DFT results

With RPBE, we obtain for an adsorbed Ti monomer at a type-B step (triangular microfacet) on Pd(111) (remark: the same calculation in r2SCAN+rVV10 missed its lab check on barriers; the adatom is metastable, as it's lower once it enters or rearranges the surface; the saddle is unconfirmed; the slab's magnetism may be an artefact) an interlayer diffusion barrier by the exchange (push-out) mechanism, from the upper step edge of 0.080 eV and an Ehrlich–Schwoebel barrier for exchange (step-descent saddle energy minus terrace saddle energy) of 0.006 eV.